At the r²SCAN-D4//PBE0-D3(BJ) level, the gas-phase reaction CoCp2 + HF → CoCpF + CpH (remark: not checked against measurements; the saddle lies below the separated products; a ground state's spin is unsure; the products need a change of spin; the barrier from the reactants' complex may be much higher) shows a one-step activation enthalpy at 298 K relative to the separated reactants of 69.7 kJ/mol.
At the r²SCAN+rVV10//rev-vdW-DF2 level, the reaction HBr* → Br* + H* on N/Ti-terminated TiN(100) (remark: the same calculation in rev-vdW-DF2 missed its lab check; no saddle was found on the path; a reactant or product has no intact minimum) shows a maximum energy along the proposed reaction path, relative to the gas-phase reactant of -0.35 eV.
According to HSE06 ΔSCF on r²SCAN geometries, a Ga atom (neighbours O at 1.86, 1.92, 1.93 and 2.07 Å; H at 1.62 Å; nearest metal Ga at 2.95 Å; 1.62 Å from the defect) at an O vacancy holding one H (charge +1; as H on metal; the missing O was bonded to 3 Ga; nearest metals Ga at 1.7 Å, Ga at 2.0 Å, Ga at 2.0 Å, Ga at 2.9 Å and Ga at 3.1 Å) in Ga2O3 (amorphous) (remark: not checked against measurements; a learned potential made the glass; without the cell's charged background, about 0.2 eV higher per unit of positive charge) has a Ga 2p BE shift vs. mean Ga BE of the defect-free film of 0.16 eV.
According to PBEsol, O at the coincidence interface of Rh(111) with Si-terminated 3C-SiC(111) (one solute atom per 0.75 nm², matched at 4:3 surface cells, rotated by 30°, SiC strained by 0.7% and 0.7%) (remark: the same calculation in r2SCAN missed its lab check; an idealized interface, with no sites tried inside the SiC; the conductor would break within itself first; includes a transfer of charge that parted faces wouldn't have) has a free-surface minus interface segregation energy per solute atom (Rice-Wang, negative = embrittling), with the solute on the SiC fracture surface of -3.57 eV.
According to r²SCAN ΔSCF on r²SCAN+rVV10 geometries, a B atom (bonded to 3 F, and to N of the surface) of intact adsorbed BF3 on AlN(0001) with NH3 adsorbed on a quarter of the first-layer Al atoms and NH2 on all the others (coverage 1.00 per nm²) (remark: its lab check passed, but had no case like this; the slab has an unscreened polarization field; the slab's own field lowers the top's lines by roughly 0.55 eV against the substrate's) has a B 1s core-electron binding energy (CEBE) from the adsorbate-free substrate's vacuum level on a scale anchored to one measured line of 197.61 eV.
At the PBE0-D3(BJ)//ωB97X-D3(BJ) level, the reactant complex of the gas-phase ligand exchange GaF3 + Zn(C2H5)2 → Ga(C2H5)F2 + Zn(C2H5)F (singlet) (remark: not checked against measurements) shows a relative enthalpy ΔH at 298 K (isolated reactants taken as zero) of -46.7 kJ/mol.
According to HSE06 (relaxed in HSE06), a single N-for-O substitution in an amorphous oxide with cation composition In:Ga:Zn = 3:1:1 (at an O site originally bonded to Ga at 1.87 Å, In at 2.18 Å, In at 2.25 Å, In at 2.30 Å, Fermi level at the conduction band minimum, against ½N2 and ½O2) (remark: a learned potential made the glass; not checked against measurements, and a related check on crystals missed; one site in one model) has a ΔEf (charge +1) of 5.95 eV, a ΔEf (charge 0) of 5.01 eV and a ΔEf (charge -1) of 3.92 eV.
At the HSE06 on r²SCAN geometries level, an O atom (bonded to 1 In and 3 Zn; 3.65 Å from the defect) at interstitial H (charge -1; as H on metal; nearest metals Zn at 1.7 Å, Zn at 1.7 Å, Zn at 1.8 Å, Zn at 2.8 Å and In at 3.2 Å) in amorphous indium zinc oxide with an atomic In:Zn ratio of 1:2 (remark: such values missed their lab check; a learned potential made the glass; it may ionize in a larger cell; usually not the lowest form at this charge) shows a ¹⁷O NMR quadrupolar coupling parameter C_Q of -3.20 MHz.